First-principles data

With DFT-PBEsol, we obtain for Cl_{O} (site 1 of 2) in BaZrO3 in I4/mcm (1 in 18) a ΔE_sub of 4.15 eV. Calculations on a neutral Mn vacancy in L12 MnZn3 in Pm-3m (32-atom cell) with DFT-PBE (remark: not the ground state) yield an average outward displacement of the defect's nearest neighbors of -0.029 Å and a max. displacement of host atoms of 0.029 Å. Calculations on a neutral Ta interstitial in ilmenite-type LiTaO3 in R-3 (40-atom cell) with DFT-PBEsol yield a total magnetization of the cell of 1 μ_B and a maximum local spin moment of 0.146 μ_B. Calculations on V_{O}^0 (next to 2 Ge and 1 Sn) in SnGeO4 in Cmmm (24-atom cell, from the pure elements) with SevenNet-l3i5 (machine-learned potential) yield a formation enthalpy of 3.44 eV. With PBE+D3(BJ), we obtain for an atomically thin sheet of Pt3SeS5 in R3 (2 layers) a calculated electronic band gap of 0.64 eV. Calculations on N_{O} in Cu2O in Pn-3m (1 in 8) with DFT (LDA) yield a calculated max. energy gap near E_F of 0.691 eV and a calculated E_gap (HOMO-LUMO) of 0.000 eV. As measured, undoped Cu2O (cubic, Pn-3m) has a band gap of 2.17 eV (298 K). With DFT-PBEsol, we obtain for V_{Al}^0 (next to 3 Cd and 1 Pt) in NiPtCd2Al8 in P2/m (24-atom cell) a near-Fermi-level density of states (DOS, window half-width ≈ 0.4 eV) of 0.370 states/eV per atom. Calculations on Cu_{i}^0 in Cs2HF in R-3m (28-atom cell) with DFT-PBEsol yield a max. displacement of host atoms of 0.898 Å. With MACE-MPA-0 (machine-learned potential), we obtain for the (11-20) surface plane of AlNbN2 in R-3m (5.7 Å film) a surface energy γ of 2.02 J/m2. With PBE+D3(BJ), we obtain for the (110) surface of 3C-SiC in F-43m (9.3 Å film, hydrogen-capped) an E_vac − E_CBM of 3.06 eV. Calculations on the (11-20) surface plane of CoPtSi4 in R-3m (3.9 Å film) with DFT-PBE yield a workfunction of 4.72 eV. Calculations on GaAlSbAs in I212121 with DFT-PBE yield a CBM effective mass of 0.04 m_e. With DFT-PBE, we obtain for the (001) surface plane of rock-salt InN in Fm-3m (7.0 Å film) (remark: doubtful: it includes the strain energy of another functional's geometry) a surface energy γ of 0.67 J/m2. Calculations on Sc2TaNbO8 in P1 with DFT-PBEsol yield a mass per unit volume of 6.332 g/cm^3, a mean distance to the closest neighbouring atom of 1.989 Å, an a of 5.004 Å, a b of 5.073 Å, a unit-cell edge length c of 5.148 Å and a mean nearest-neighbour (NN) distance of tantalum for a coordination number of 7 of 2.059 Å. With DFT-PBEsol, we obtain for the (010) surface plane of PdCuSn2 in Pnnm (14.1 Å film) (remark: doubtful) a near-Fermi-level density of states (DOS, window half-width ≈ 0.2 eV) of 0.482 states/eV per atom. With DFT-PBE, we obtain for the (11-20) surface plane of Ba2N in R-3m (6.0 Å film) a workfunction of 2.12 eV. With DFT-PBE, we obtain for a (001) film of NiCu4 (about 11 Å thick ({311} on the underlying cubic axes), with Fe for the outermost Cu) a near-Fermi-level density of states (DOS, window half-width ≈ 0.2 eV) of 0.729 states/eV per atom, a spin polarization around the Fermi energy of -49.42 % and a maximum local spin moment of 2.905 μ_B. With DFT-r2SCAN, we obtain for the (110) surface plane of FeCo2Ni3 in P4mm (3.5 Å film) a workfunction of 4.68 eV. Calculations on the (100) surface plane of Hf3CN2 in C2/m (14.6 Å film) with DFT-r2SCAN (remark: doubtful: it includes the strain energy of another functional's geometry) yield a surface energy γ of 3.66 J/m2. Calculations on an atomically thin sheet of As2Se3 in C2/m (2 layers) with SCAN yield an E_vac − E_CBM of 4.47 eV. Calculations on TeSe5 in P1 with DFT-r2SCAN (remark: doubtful: it includes the strain energy of another functional's geometry) yield an alloy formation energy referenced to the P3121 phases of tellurium and selenium of -2.007 meV/atom. Calculations on a (11-20)-oriented film of ZnSiCS (about 8 Å thick (on the ordered crystal's own axes), with Se for the outermost S) with HSE06@PBE yield a calculated smallest direct gap of 1.701 eV. With DFT-PBEsol, we obtain for Cd3F2Br3Cl in Fmm2 a formation energy of -1.26 eV atom⁻¹. Calculations on a neutral N vacancy (next to 6 Sc) in Sc3TiN4 in Pm-3m (32-atom cell, from the pure elements) with DFT-PBE yield a formation enthalpy of 3.66 eV. Calculations on an atomically thin sheet of BP in P63/mmc (1 layer) with DFT-PBE yield an E_vac − E_CBM of 4.08 eV. Calculations on Hg3AsSe4I in P63mc with PBE+D3(BJ) yield an a of 7.807 Å and a unit-cell edge length c of 9.756 Å. In the lab, it shows a = 7.69, c = 9.968 Å (hexagonal). Calculations on the (11-20) surface plane of PbFCl in P63/mmc (8.5 Å film) with SevenNet-l3i5 (machine-learned potential) yield a surface energy γ of 0.17 J/m2. Calculations on HfZrTi2NbN5 in Imm2 with DFT-r2SCAN yield a formation energy of -1.80 eV atom⁻¹. Calculations on Sn5SiGe6 in P3m1 with PET-OMat-S (machine-learned potential) yield a formation energy of 0.06 eV atom⁻¹. With DFT-PBEsol, we obtain for the (001) surface plane of TiGeSi in C2/c (6.5 Å film) a mean distance to the closest neighbouring atom of 2.572 Å, a z_max − z_min of the slab's atomic positions of 4.659 Å and a shortest interatomic distance d_min of 2.487 Å. With DFT-PBEsol, we obtain for an atomically thin sheet of MoPBr (remark: doubtful) a valence band maximum below the vacuum level of 3.52 eV. With rev-vdW-DF2, we obtain for V_{Te}^0 (next to 3 W) in WMoTe4 in P-6m2 (24-atom cell, from the pure elements) a formation enthalpy of 2.82 eV.